Simulation summary

| Compound | Symmetry | System | Theory | Remark | Result | observed |
|---|---|---|---|---|---|---|
| BaSrPd2P2 | P-3m1 | - | mBEEF | doubtful: it includes the strain energy of another functional's geometry | heat of formation -1.06 eV atom⁻¹ | - |
| As2PS3Y6 | P-1 | neutral missing yttrium atom (VY) (next to 3 As and 3 S), simulation box of 36 atoms | HSE12s | - | density of states within about 0.4 eV of the Fermi energy 0.236 states/eV per atom | - |
| AuBr3Rb4 | Cmmm | neutral interstitial oxygen (O_i), simulation box of 32 atoms | HSE12s | - | theoretical max. energy gap near EF 3.024 eV; theoretical occupied-unoccupied gap 3.024 eV | - |
| NbMoS3Se | Pm | sheet, 1 layer | r2SCAN+D3(BJ) | - | heat of formation -0.99 eV atom⁻¹ | - |
| Al2As3Ga | Cmc21 | - | HSE06 | - | theoretical VBM–CBM gap 2.02 eV | - |
| AlAs3In4N2 | Cm | cadmium substituting for indium (CdIn) (next to 4 As), site fraction 1/12 | r2SCAN | - | lattice parameter a 6.745 Å; unit-cell edge length b 3.894 Å; c lattice constant 16.55 Å; mean dopant-site bond length (CN = 4) 2.566 Å; volumetric strain based on volume per atom -0.776 % | - |
| AlGa5PSb5 | P1 | selenium substituting for antimony (SeSb) (site 5 of 5), site fraction 1/10 | PBEsol | doubtful | substitution energy E_sub -0.51 eV | - |
| GeMgMn(100) | P4/nmm | t_film = 5.7 Å | r2SCAN | - | density of states within about 0.2 eV of the Fermi energy 0.537 states/eV per atom; spin polarisation near the Fermi level -13.71 %; maximum local spin moment 3.473 Bohr magnetons | - |
| SSn | P4/nmm | - | PBEsol | - | lattice parameter a 4.060 Å; c lattice constant 5.745 Å; mass per unit volume 5.289 g/cm³; ⟨dNN⟩ 2.813 Å; smallest interatomic separation 2.813 Å | SSn (herzenbergite, Pnma): density 5.197 g/cm³ (calculated from X-ray cell) |
| PdSi2P3 | Imm2 | neutral Si interstitial, 30-atom cell, from the pure elements | PBEsol | - | energy of formation 2.10 eV | - |
| AtOTl3(10-10) | P63/mmc | t_film = 12.4 Å | HSE06 | - | E_vac − E_VBM 5.41 eV | - |
| O8Sr6Ti | Fm-3m | barium substituting for strontium (BaSr), site fraction 1/12 | HSE06 | doubtful: it includes the strain energy of another functional's geometry | substitution energy E_sub 0.71 eV | - |
| P2Si2TaV | P4mm | - | HSE06 | - | theoretical VBM–CBM gap 0.00 eV | - |
| PtAg3Zn4 | P4/mmm | (110) surface, 6.1 Å film | r2SCAN | - | electron work function 4.49 eV | - |
| Ru2Rh3Co5 | P3m1 | Ni substituting for Ru (site 2 of 2), 25% Ni | PBEsol | - | density of states within about 0.4 eV of the Fermi energy 1.234 states/eV per atom; spin polarisation near the Fermi level -10.10 %; net μ_spin per cell 17.89 Bohr magnetons; maximum local spin moment 1.783 Bohr magnetons | - |
| Ag2Au6Mn(001) | C2/m | t_film = 16.4 Å | r2SCAN | - | surface energy σ 1.15 J/m^2 | - |
| AlBN2(11-20) | R3m | t_film = 7.1 Å | PBEsol | - | surface energy σ 1.45 J/m^2 | - |
| wurtzite MgTe | - | selenium substituting for magnesium (SeMg), site fraction 1/18 | DD-PBE0 | - | theoretical max. energy gap near EF 2.372 eV; theoretical occupied-unoccupied gap 2.372 eV | undoped MgTe (β, wurtzite, P63mc): band gap 3.49 eV (direct) |
| NbO5W | P4/nmm | - | PBEsol+DMFT | - | theoretical VBM–CBM gap 0.00 eV | - |
| CuF3Tl | I4/mcm | neutral missing fluorine atom (VF) (2-fold site), 30-atom supercell, elemental reference states | PET-MAD-S 1.6 (machine-learned potential) | - | energy of formation 3.24 eV | - |
| Au3Ga4IrLa2 | C222 | platinum substituting for gold (PtAu) (5-fold site), site fraction 1/9 | PBEsol | - | density of states within about 0.4 eV of the Fermi energy 0.573 states/eV per atom | - |
| scheelite-type ScVO4 | I41/a | (001) surface, 7.9 Å film | r2SCAN+D3(BJ) | - | surface energy σ 0.92 J/m^2 | - |
| FrTl3I4 | Cmmm | Zn substituting for Tl (site 1 of 2), 1 in 12 | r2SCAN | - | lattice parameter a 10.30 Å; unit-cell edge length b 14.47 Å; c lattice constant 5.057 Å; mean dopant-site bond length (CN = 6) 3.219 Å; volumetric strain based on volume per atom -2.491 % | - |
| B-type O3Y2(001) | - | t_film = 22.5 Å | r2SCAN+rVV10 | - | surface energy σ 2.67 J/m^2 | O3Y2 (monoclinic, C2/m): mean surface energy 2.78 J/m² (surface enthalpy) |